Within DFT (r2SCAN), As1 Nb1 O5 [Pna2$_1$, orthorhombic] is found to have a signed distance to the hull of all other phases (positive above) of 7 meV per atom. Within DFT (r2SCAN), C2 In2 Mo2 Sc1 [P6$_3$/mmc, hexagonal] is found to have a signed distance to the hull of all other phases (positive above) of 8 meV per atom and a density of states at the Fermi level of 0.54 per eV per atom. Within r2SCAN+rVV10, Bi4 Rh3 [C2/m, monoclinic] (remark: with spin-orbit coupling) is found to have a signed distance to the hull of all other phases (positive above) of 41 meV per atom. CdBe3Se4 [Pna21] was studied in r2SCAN+rVV10, where its signed distance to the hull of all other phases (positive above) equals 29 meV per atom. Within r2SCAN+rVV10, Cd1 F35 K17 Mg9 O1 [I4mm, tetragonal] is found to have a signed distance to the hull of all other phases (positive above) of 37 meV per atom. Within r2SCAN+U, Ba1 Fe8 O24 Sr11 [Cm, monoclinic] is found to have a signed distance to the hull of all other phases (positive above) of 2 meV per atom. Within DFT (r2SCAN), B34 Bi1 Hg1 Sc7 Zr11 [P3m1, trigonal] is found to have a signed distance to the hull of all other phases (positive above) of 29 meV per atom and a density of states at the Fermi level of 0.20 per eV per atom. Se2 Tl1 [I4/mcm, tetragonal] was studied in DFT (r2SCAN), where its signed distance to the hull of all other phases (positive above) equals 46 meV per atom and its density of states at the Fermi level equals 0.81 per eV per atom. Bi2 Cu5 Sn4 [P$\bar{3}$m1, trigonal] was studied in r2SCAN+rVV10 (remark: with spin-orbit coupling), where its signed distance to the hull of all other phases (positive above) equals 54 meV per atom. Al13 Li12 O26 [R$\bar{3}$, rhombohedral] was studied in DFT (r2SCAN), where its signed distance to the hull of all other phases (positive above) equals 37 meV per atom and its density of states at the Fermi level equals 0.22 per eV per atom. Al7 Ca3 Si5 [P31m, trigonal] was studied in DFT (r2SCAN), where its signed distance to the hull of all other phases (positive above) equals 68 meV per atom and its density of states at the Fermi level equals 0.24 per eV per atom. F7 Ga1 Ni1 [Pmma, orthorhombic] was studied in r2SCAN+rVV10, where its signed distance to the hull of all other phases (positive above) equals 48 meV per atom. Within DFT (r2SCAN), As1 Au1 Ba2 [Fm$\bar{3}$m, cubic] (remark: with spin-orbit coupling) is found to have a signed distance to the hull of all other phases (positive above) of 36 meV per atom. Within r2SCAN+rVV10, As12 Nd11 Se11 [Pm, monoclinic] is found to have a signed distance to the hull of all other phases (positive above) of 37 meV per atom and a density of states at the Fermi level of 0.06 per eV per atom. As6 Gd1 S35 Sb17 Te1 [P1, triclinic] was studied in r2SCAN+rVV10, where its signed distance to the hull of all other phases (positive above) equals 24 meV per atom. Within DFT (r2SCAN), O6 Pb2 Ta1 Y1 [C2/c, monoclinic] (remark: with spin-orbit coupling) is found to have a signed distance to the hull of all other phases (positive above) of 54 meV per atom. Within r2SCAN+rVV10, Bi1 O56 P7 Pb21 V6 [R3, rhombohedral] (remark: with spin-orbit coupling) is found to have a signed distance to the hull of all other phases (positive above) of 37 meV per atom. Cd1 Hg3 K8 Te4 [Pm$\bar{3}$m, cubic] was studied in r2SCAN+rVV10 (remark: with spin-orbit coupling), where its signed distance to the hull of all other phases (positive above) equals 69 meV per atom. Within r2SCAN+rVV10, stannous selenide [Imm2, orthorhombic] (remark: with spin-orbit coupling) is found to have a signed distance to the hull of all other phases (positive above) of 41 meV per atom. Within r2SCANh, Rb31BaAcTi7O32 [P1] is found to have a signed distance to the hull of all other phases (positive above) of 18 meV per atom. Within r2SCAN0, Sr3Y8CrF32 [Cm] is found to have a signed distance to the hull of all other phases (positive above) of 56 meV per atom. iron palladium [C2/m, monoclinic] was studied in DFT (r2SCAN), where its signed distance to the hull of all other phases (positive above) equals 45 meV per atom, its cohesive energy per atom equals 4.46 eV atom⁻¹ and its density of states at the Fermi level equals 0.66 per eV per atom. Within r2SCAN+rVV10, Ba1 Na2 Pb2 Se3 Te1 [R3m, rhombohedral] (remark: with spin-orbit coupling) is found to have a signed distance to the hull of all other phases (positive above) of 53 meV per atom. Mn8Ge [Cmcm] was studied in DFT (r2SCAN), where its signed distance to the hull of all other phases (positive above) equals 30 meV per atom and its density of states at the Fermi level equals 0.46 per eV per atom. Within DFT (r2SCAN), N18 Sc1 Si17 Ti36 [P$\bar{6}$m2, hexagonal] is found to have a signed distance to the hull of all other phases (positive above) of 88 meV per atom. Within DFT (r2SCAN), Bi3 O16 Sn1 Ta3 W1 [P$\bar{1}$, triclinic] is found to have a signed distance to the hull of all other phases (positive above) of 9 meV per atom. As1 Ge8 Sb2 Te5 Zr8 [Cmm2, orthorhombic] was studied in DFT (r2SCAN), where its signed distance to the hull of all other phases (positive above) equals 28 meV per atom and its density of states at the Fermi level equals 0.21 per eV per atom. Within r2SCAN+rVV10, Al1 Na1 S1 Se2 Si1 Te1 [P1, triclinic] is found to have a signed distance to the hull of all other phases (positive above) of 24 meV per atom. Bi4 In1 Ni2 Pb2 [Pmn2$_1$, orthorhombic] was studied in DFT (r2SCAN) (remark: with spin-orbit coupling), where its signed distance to the hull of all other phases (positive above) equals 87 meV per atom. Within r2SCAN+rVV10, Ac1 S2 Tl1 [R$\bar{3}$m, rhombohedral] (remark: with spin-orbit coupling) is found to have a signed distance to the hull of all other phases (positive above) of 51 meV per atom. Ba3 Se5 V1 [I4/mcm, tetragonal] was studied in r2SCAN+rVV10, where its signed distance to the hull of all other phases (positive above) equals 12 meV per atom and its cohesive energy per atom equals 4.67 eV atom⁻¹. Within hybrid DFT (HSE06), LaPaO4 [I41/a] is found to have a signed distance to the hull of all other phases (positive above) of 23 meV per atom.